GGA-PBEsol predicts that the band of the symmetric Si-H stretch of SiH3 bonded to Si (2 modes per cell) at the reacting site after the step Si2H6(g) → SiH3* + SiH3* (at two neighbouring top atoms (bare Si and bare Si)) on Si(111) covered with hydrogen except at the reacting site (1.2 nm² cell) (remark: the product may have lower forms) has a d_avg of the bonds involved in the stretching mode of 1.500 Å. HSE06 gives the P_Si–Si_Hf pair in hafnon (hafnium silicate) (charge 0, spin 1/2, about C1 symmetry, nucleus: Si with 3 O at 1.75 to 1.78 Å, part of the defect and with the most spin) (remark: the isotropic part lacks core polarization) an A_iso(²⁹Si) of -2647 MHz and an anisotropic part b of the silicon-29 hyperfine interaction (where A∥ = a + 2b) of -46.6 MHz. optB88-vdW//rev-vdW-DF2 gives the reaction Ru(C6H6)(tmm)* → Ru(cyclo[CCHCHCHCHCH])(tmm)* + H* on Ru(0001) precovered with 7.5 CO per nm² (1.59 nm² cell, tmm: trimethylenemethane) (remark: the same calculation in rev-vdW-DF2 missed its lab check on clean surfaces' barriers; any barrier to entering the layer is left out) a transition-state energy relative to the gas-phase reactant of -0.81 eV. r2SCAN+rVV10 gives a shorted capacitor of tetragonal (P4mm) KNbO3 (001) between Ru-ended RuAl(001) electrodes (16 cation planes thick, ending in NbO2 below and KO above, CsCl-type RuAl strained to fit the film, abrupt single-domain model, at the bottom electrode) (remark: this method missed its lab check; the electrode is strained by up to 5.8%; sensitive to the k-mesh; carriers spilled into the film in r2SCAN+rVV10, so barriers and fields reflect a pinned band edge, not the interface; includes any change in the interface's bonding) an electron barrier change ΔΦn upon polarization switching (away from the electrode minus toward it) of 0.87 eV and a λ_eff of 0.136 Å. r2SCAN+rVV10 on rev-vdW-DF2 geometries gives an ordered monolayer of the phosphonic acid C4H11O3P (R-PO(OH)2 → RPO3H* + H*, R = butyl, H* on a surface anion) on bare tetragonal SrTiO3(001), TiO2-ended (3.3 molecules per nm², 1 per cell) (remark: not checked against measurements) a monolayer formation energy per molecule from the uncoated substrate and the vapor (negative values favorable) of -3.73 eV. r2SCAN+rVV10 gives a 3-layer stack of α-In2Se3 (fourfold side down) in AbBcA CaAbC BcCaB stacking (sites lettered from the bottom, anions in capitals) (remark: not checked against measurements; rough, as the gap is nearly or fully closed) a site-averaged electrostatic potential difference φ_2 − φ_1 (layers indexed bottom to top) of -857.6 mV, an interlayer charge transfer (electrons moving from layer 1 up to layer 2) of -11.66 ×10¹² cm⁻², a site-averaged electrostatic potential difference φ_3 − φ_2 (layers indexed bottom to top) of -830.9 mV and an interlayer charge transfer (electrons moving from layer 2 up to layer 3) of -12.42 ×10¹² cm⁻². TASK on r2SCAN geometries gives cubic BN (F-43m) with Si on 3.12% of the B sites (2.7×10²¹ cm⁻³) (periodic array of neutral dopants, at the undoped r2SCAN lattice, no spin-orbit coupling) (remark: not checked against measurements) a ratio of doped to pristine band group velocity at the Fermi level, with supercell folding corrected for of 0.99, a spectral weight of the unfolded band at the Fermi surface of 94 %, a projection of the band onto Si atoms at the Fermi surface of 9.8 % and a fraction of the band on the replaced host atom prior to doping, at the Fermi surface of 1.9 %. r²SCAN predicts that the Zn_Cu–V_O pair in Cu2O (cuprous oxide) (Pn-3m, no. 224) (charge +1, atom: Zn with 1 O at 1.93 Å and 3 Cu at 2.46 to 2.48 Å, part of the defect) has a ground-state partial charge on zinc from Bader analysis of 0.59 e. HSE06 predicts that F_Se in ordered Mg0.5Zn0.5Se (P-4m2, no. 115) (an ordered alloy) (remark: this method missed its lab check) has a q_max (stable charge states) of 1 e and a lowest stable defect charge state of -1 e. r2SCAN with half a core hole predicts that an O atom (neighbours Zn at 1.93 Å (which has 4 O), In at 2.07 Å (6 O), In at 2.10 Å (5 O)) in amorphous indium zinc oxide with an atomic In:Zn ratio of 5:1 (defect-free, quenched sample 6, 1 eV broadening, energy scale calibrated to ZnO's measured peak) (remark: not checked against measurements; a learned potential made the glass) has a maximum cross-section σ_max of the 1st of 3 O K-edge absorption peaks of 0.99 Mb, a σ_peak (O K-edge, 2nd of 3 peaks) of 0.78 Mb and a photoabsorption cross-section σ at the 3rd of 3 O K-edge peaks of 0.80 Mb. RPBE//rev-vdW-DF2 predicts that scission of Si3H8* into SiH3SiH2* and SiH3* on Si-terminated MoSi2 (112) in its tetragonal form, precovered with 14.5 F atoms per nm² (1.24 nm² cell) (remark: the layer has a lower arrangement that the search missed; the surface itself rearranges; counts from the reactant's rearranged layer; may include a further rebuilding of the surface; no saddle, and the path may rise further) has an apparent activation energy along the proposed path, relative to the reactant in the gas phase of 2.79 eV. r2SCAN+rVV10 predicts that pyridine adsorbed on bare α-Al2O3(1-102) (coverage 0.82 per nm², intact) has an adsorption energy, defined as E(adsorbate/surface) − E(surface) − E(free adsorbate) of -1.81 eV. harmonic transition-state theory on r2SCAN+rVV10//rev-vdW-DF2 predicts that the reaction Cu(CF3C(O)CC(CF3)O)(vtms)* → Cu(vtms)* + CF3C(O)CC(CF3)O* on Al/Cu-terminated θ-CuAl2(101) (vtms: vinyltrimethylsilane, SiC5H12) (remark: the same calculation in rev-vdW-DF2 missed its lab check on barriers; a bond is so stretched that an adsorbate may be little more than its pieces; the saddle has no imaginary mode on a rigid slab) has a base-10 logarithm of the forward reaction rate constant in s⁻¹ at 200 °C of 12.2, a base-10 logarithm of the forward reaction rate constant in s⁻¹ at 300 °C of 12.1 and a base-10 logarithm of the forward reaction rate constant in s⁻¹ at 400 °C of 12.1. LAK on r2SCAN geometries predicts that an O atom (bonded to 1 In and 3 Zn; 2.96 Å from the defect) at an O vacancy (charge 0; the missing O was bonded to 2 In and 2 Zn; nearest metals In at 1.6 Å, In at 1.9 Å, Zn at 2.3 Å, Zn at 2.7 Å and Zn at 2.9 Å) in amorphous oxide with a metal composition of In:Ga:Zn = 5:1:6 (remark: such values missed their lab check; a learned potential made the glass) has a ¹⁷O quadrupolar coupling constant C_Q of -1.65 MHz. DD-r2SCAN gives the S_N–V_Al pair in wurtzite aluminum nitride (net spin 1 μB at charge -1 and 0 μB at charge -2) (remark: such barriers missed their lab check, and real ones can be far lower) a height of the crossing point above the initial-state minimum in the configuration coordinate diagram, electron capture at q = -1 of 2.20 eV, an electron capture barrier from Marcus theory (initial charge state -1) of 2.21 eV and a Marcus activation energy for hole capture by the defect in charge state -2 of 1.43 eV. r²SCAN gives a free-standing 3.02 nm thick (0001) film of MoP (molybdenum phosphide) (P-6m2, no. 187) (19 atomic layers, both faces Mo-terminated, with 5.5 N atoms/nm² adsorbed in an ordered layer on the top face, 300 K, current along [11-20], by projection on atomic spheres) a fraction of the ballistic conductance carried by layer 18 from the top (P) of 0.4 % and a fraction of the ballistic conductance carried by layer 19 from the top (Mo) of 11.1 %. harmonic transition-state theory on RPBE//rev-vdW-DF2 predicts that AlH3(N(CH3)3)(a) → AlH3(a) + N(CH3)3(a) over Ir (111) at a Cl precoverage of 6.8 per nm² (1.03 nm² cell) (remark: only an estimate, as no saddle converged; may be too fast, as any rise to the separated fragments isn't counted) has a log10(reaction probability per collision from the gas) at 300 °C, site blocking by the layer ignored of 0.0. r2SCAN ΔSCF predicts that the Nb_Hf–N_i pair in monoclinic hafnium oxide (charge +2, atom: N with 2 O at 1.44 to 1.49 Å, 1 Nb at 2.07 Å and 1 Hf at 2.60 Å, part of the defect) (remark: such values missed their lab check) has a N 1s core-level binding energy shift relative to substitutional N on the O site in charge state -1 of 6.26 eV, an initial-state contribution to the N 1s core-level shift relative to substitutional N on the O site in charge state -1 of 5.89 eV and a final-state contribution to the N 1s core-level shift relative to N on the O site in charge state -1 of 0.37 eV. r2SCAN+rVV10 predicts that Ba,Nb co-doped antipolar orthorhombic Pbca ZrO2 with 6.25% Ba and 12.5% Nb on the cation sites (stress-free, one quasi-random Zr26Nb4Ba2O64 cell) has an average volume per cation of 34.24 Å3. TASK predicts that interstitial H near the Ge(001)/HfO2 interface (0.2 Å into the amorphous HfO2 from interface 1, the upper (001) face of Ge against HfO2, bonded to 1 O at charge +1, bonded to 1 O at charge -1) (remark: one site in one model; a metastable level in HSE06; includes a wider rearrangement of the stack; the H stays a proton, with its electrons on the stack's own atoms; the same calculation in HSE06 missed its lab check) has a thermodynamic charge-state transition energy (0/-1) from the top of the germanium valence band of 0.26 eV. rev-vdW-DF2 gives Si3H8* → SiH3SiH2* + SiH3* on O-precovered, Si-terminated Mo3Si(110) (17.0 O/nm²) (1.35 nm² cell) (remark: this method missed its lab check on clean surfaces' barriers; the layer has a lower arrangement that the search missed; the surface itself rearranges; the program warned about an electronic state; counts from the reactant's rearranged layer; the top may be too high, as its layer is in a higher form than the reactant's; the search may have missed a lower arrangement of the layer; may include a further rebuilding of the surface; no saddle, and the path may rise further) an apparent activation energy along the proposed path, relative to the reactant in the gas phase of 2.34 eV. rev-vdW-DF2 predicts that the band of the Zn-O stretch of OH bonded to Zn (mixed with the Zn-O stretch of O bonded to Si and Zn; one mode per cell) at the reacting site before the step Zn-O-H* + HfCl4 → Zn-O-HfCl3* + HCl (earlier: ZnMe2 binds at O-H and loses Me as CH4, then H2O replaces the grafted group's Me with OH, releasing CH4) on α-cristobalite SiO2(101) with 4.9 single silanols per nm² (1.6 nm² cell) (remark: not checked against measurements; less sure, as it couples to atoms that were held) has an IIR per cell (E ⊥ surface) of 1.4 km/mol. r2SCAN on PBEsol geometries gives randomly placed S atoms on Si sites in NiSi (nickel monosilicide) (Pnma, no. 62) (3.1 per 100 lattice sites, or 6% of the Si sites) a g(EF), electronic density of states per atom at the Fermi level of 0.30 states/(eV atom). r2SCAN with semicore states gives an O atom (bonded to 2 Ga and 1 Zn at 1.83 to 2.01 Å) in amorphous oxide with a metal composition of In:Ga:Zn = 1:2:1 (defect-free, quenched sample 8) (remark: such values missed their lab check; a learned potential made the glass) a ¹⁷O quadrupolar coupling constant C_Q of 5.56 MHz. r2SCAN+rVV10//rev-vdW-DF2 gives Pt(CH3)3Cp adsorbed on Si-terminated PtSi(011) (axes b < a < c) precovered with 17.7 Pt per nm² (1.58 nm² cell) (remark: the same calculation in rev-vdW-DF2 missed its lab check on clean surfaces; it binds differently on the clean surface) an adsorption energy relative to that on the clean surface (positive = destabilized) of -1.12 eV. DLPNO-CCSD(T)/CBS//B3LYP-D4 plus ωB97M-V/SMD solvation with no outer waters and a literature proton hydration energy gives the dissociation of [Au(C2O4)(H2O)2]⁺ into [Au(C2O4)(OH)(H2O)] and H⁺ in aqueous solution (ligand, in any protonation state: oxalate) (remark: the same calculation in ωB97M-V/SMD missed its lab check; the method's mean absolute error on like measurements is 4.4 log units) a −log Ka at 25 °C of -6.5. r²SCAN predicts that the B_Ga–Mn_Ga pair in wurtzite gallium nitride (charge -1, C1 symmetry, local vibrational mode: the 6th highest of 7, in a phonon gap) (remark: its lab check passed, but had no case like this) has an ω_harm of 460 cm-1 and a harmonic wavenumber ν̃ after ¹¹B → ¹⁰B isotope substitution of the defect boron atom of 465 cm-1. ωB97X-D3(BJ) gives the gas-phase oxidative addition Rh(hfac)(CO) + SiH2Cl2 → RhH(SiHCl2)(hfac)(CO) (hfac: hexafluoroacetylacetonate) a Hirshfeld (stockholder) charge of rhodium in the product of 0.29 e. r2SCAN-D4//ωB97X-D3(BJ) gives the gas-phase dissociative ionization e⁻ + MnCp(CO)2(PF3) → Mn(CO)2(PF3)⁺ + Cp + 2 e⁻ (remark: not checked against measurements; the double hybrid and the other functionals disagree) a thermochemical reaction threshold ΔE(0 K) of 12.14 eV. G0W0@ωB97X-D3(BJ)//ωB97X-D3(BJ) predicts that gaseous AlH3(NH3) (name: amminetrihydridoaluminium) has an EB of occupied level 1 (numbered from the HOMO, degenerate levels grouped) of 10.3 eV. transition-state theory on r2SCAN+rVV10 gives the etch step *AsH + HI(g) → I (on 2 Ga) + *AsH-H (HI splitting its H-I bond) on (2×2)-reconstructed GaAs(100) surface with singly H-capped As dimers (1.28 nm² cell) (remark: not checked against measurements) a log10 of the rate of passing over the activation barrier in s⁻¹ per available site, gas reactant at 1 Torr, 25 °C of -1.5, a log10 of the rate of passing over the activation barrier in s⁻¹ per available site, gas reactant at 1 Torr, 250 °C of 0.3, a log10 of the rate of passing over the activation barrier in s⁻¹ per available site, gas reactant at 1 Torr, 600 °C of 1.4, a log10 k_ads→TS (s⁻¹) at 25 °C, adsorbed state as reactant of 2.4, a log10 k_ads→TS (s⁻¹) at 250 °C, adsorbed state as reactant of 6.8 and a log10 k_ads→TS (s⁻¹) at 600 °C, adsorbed state as reactant of 9.2. harmonic transition-state theory on rev-vdW-DF2 predicts that the reaction IrCl(CO)3* → Ir(CO)3* + Cl* on Al/Ir-terminated IrAl(110) precovered with 5.9 CH3 per nm² (1.02 nm² cell) (remark: this method missed its lab check on clean surfaces' barriers; the saddle has no imaginary mode on a rigid slab; may be too fast, as any rise to the separated fragments isn't counted) has a base-10 logarithm of the forward reaction rate constant in s⁻¹ at 200 °C of 8.9, a base-10 logarithm of the forward reaction rate constant in s⁻¹ at 300 °C of 9.6, a base-10 logarithm of the forward reaction rate constant in s⁻¹ at 400 °C of 10.0 and a log10(reaction probability per collision from the gas) at 300 °C, site blocking by the layer ignored of 0.0.